Simulation summary

With harmonic transition-state theory on r²SCAN+rVV10//rev-vdW-DF2, we obtain for the conversion of adsorbed CH2CHCHCH2 and adsorbed oxygen into adsorbed CH2CHCHCH and adsorbed OH on Rh(111) (remark: the same calculation in rev-vdW-DF2 missed its lab check on barriers; the slab's lower magnetic state isn't used) a log10 of the forward reaction rate per site in s⁻¹ at unit coverages and 200 °C of -0.6, a log10 of the forward reaction rate per site in s⁻¹ at unit coverages and 300 °C of 1.8, a log10 of the forward reaction rate per site in s⁻¹ at unit coverages and 400 °C of 3.5 and a log10 of the reverse rate constant in s⁻¹ at 300 °C, per site at unit coverages of 2.7. With harmonic transition-state theory on optB88-vdW//rev-vdW-DF2, we obtain for the reaction SiH2I2* → SiHI2* + H* on Ni-terminated δ-Ni2Si(100) (axes b < a < c) (remark: the same calculation in rev-vdW-DF2 missed its lab check on barriers; an adsorbate has partly split; it probably has a faster way to split) a log10 of the forward rate coefficient in s⁻¹ at 200 °C of 10.7, a log10 of the forward rate coefficient in s⁻¹ at 300 °C of 11.0 and a log10 of the forward rate coefficient in s⁻¹ at 400 °C of 11.3. Calculations on the conversion of adsorbed CCHCH2CHCCH2CH2CO and adsorbed oxygen into adsorbed CCHCH2CHCCHCH2CO and adsorbed OH on Ir(111) with harmonic transition-state theory on optB88-vdW//rev-vdW-DF2 (remark: the same calculation in rev-vdW-DF2 missed its lab check on barriers) yield a log10 of the forward reaction rate per site in s⁻¹ at unit coverages and 200 °C of -0.3, a log10 of the forward reaction rate per site in s⁻¹ at unit coverages and 300 °C of 2.0, a log10 of the forward reaction rate per site in s⁻¹ at unit coverages and 400 °C of 3.7 and a log10 of the reverse rate constant in s⁻¹ at 300 °C, per site at unit coverages of 3.8. With harmonic transition-state theory on r²SCAN+rVV10//rev-vdW-DF2, we obtain for the dissociation of adsorbed AlH(CH3)2I into adsorbed AlH(CH3)I and CH3 on the Al-terminated Al3Ti(110) surface (remark: the same calculation in rev-vdW-DF2 missed its lab check on barriers; a bond is so stretched that an adsorbate may be little more than its pieces; only an estimate, as no saddle converged) a log10 of the forward rate coefficient in s⁻¹ at 200 °C of 11.0, a log10 of the forward rate coefficient in s⁻¹ at 300 °C of 11.2 and a log10 of the forward rate coefficient in s⁻¹ at 400 °C of 11.4. With harmonic transition-state theory on rev-vdW-DF2, we obtain for CH3CCH2(ads) → CH3CCH(ads) + H(ads) on the W(110) surface (remark: this method missed its lab check on barriers; the saddle is mainly another motion than the bond's breaking) a log10 of the forward rate coefficient in s⁻¹ at 200 °C of 12.6, a log10 of the forward rate coefficient in s⁻¹ at 300 °C of 12.6, a log10 of the forward rate coefficient in s⁻¹ at 400 °C of 12.7 and a log10 of the reverse rate constant in s⁻¹ at 300 °C, per site at unit coverages of 0.0. Calculations on cyclo[CCH2CHCHCHCHCH2CH]* to cyclo[CCH2CHCHCHCHCHCH]* + H* over Al-terminated θ-CuAl2(001) with harmonic transition-state theory on rev-vdW-DF2 (remark: this method missed its lab check on barriers) yield a log10 of the forward rate coefficient in s⁻¹ at 200 °C of 3.9, a log10 of the forward rate coefficient in s⁻¹ at 300 °C of 5.4, a log10 of the forward rate coefficient in s⁻¹ at 400 °C of 6.4 and a log10 of the reverse rate constant in s⁻¹ at 300 °C, per site at unit coverages of 5.7. With harmonic transition-state theory on optB88-vdW//rev-vdW-DF2, we obtain for Me-amd* + BH2* formation from BH2N(C(CH3)(NCH3))(CH3)* on a (0001)-oriented Ru surface (Me-amd: N,N'-dimethylacetamidinate) (remark: the same calculation in rev-vdW-DF2 missed its lab check on barriers) a log10 of the forward rate coefficient in s⁻¹ at 200 °C of 5.1, a log10 of the forward rate coefficient in s⁻¹ at 300 °C of 6.7, a log10 of the forward rate coefficient in s⁻¹ at 400 °C of 7.8, a log10 of the reverse rate constant in s⁻¹ at 300 °C, per site at unit coverages of 9.6 and a base-10 logarithm of the reactive sticking coefficient at 300 °C of 0.0. With harmonic transition-state theory on optB88-vdW//rev-vdW-DF2, we obtain for the surface reaction HN(CH3)2_ads → N(CH3)2_ads + H_ads on HfN(100), Hf/N termination (remark: the same calculation in rev-vdW-DF2 missed its lab check on barriers; the program warned about an electronic state) a log10 of the forward rate coefficient in s⁻¹ at 200 °C of 5.3, a log10 of the forward rate coefficient in s⁻¹ at 300 °C of 6.6, a log10 of the forward rate coefficient in s⁻¹ at 400 °C of 7.6, a log10 of the reverse rate constant in s⁻¹ at 300 °C, per site at unit coverages of -1.6 and a base-10 logarithm of the reactive sticking coefficient at 300 °C of -0.1.